Computed values

Calculations on MgCu2Ge [P6_3/mmc] with r²SCAN yield a D_calc of 6.32 g cm⁻³, an E_compound − E_competing phases of 61 meV atom⁻¹, a cohesive energy of 3.44 eV atom⁻¹ and a D(EF) of 0.32 per eV per atom.
Calculations on Ru2Si [Pnma] (spin-orbit: if heavy) with r²SCAN yield a ρph(300 K) along the best-conducting direction (r2SCAN, SOC-corrected where applicable) of 26.26 μΩ cm, a r2SCAN electrical resistivity anisotropy ratio (max/min, including any SOC correction) of 2.19, a r2SCAN Ziman electron-phonon resistivity at 77 K, SOC-corrected where applicable of 5.24 μΩ cm, a temperature coefficient of the phonon-limited resistivity at 300 K (r2SCAN, with any spin-orbit correction) of 0.376 % per K, a Drude relaxation time at 300 K (r2SCAN, with any spin-orbit correction) of 9.4 fs and an ωp (r2SCAN + SOC correction, if any) of 3.64 eV.
With HSE, we obtain for PbSe4 [P1] a polar optical phonon scattering rate (lower of the electron and hole values) of 109.0 per ps.
Calculations on TiMo2C2 [P-3m1] with GGA-PBEsol yield a V/N of 11.2 Å^3/atom.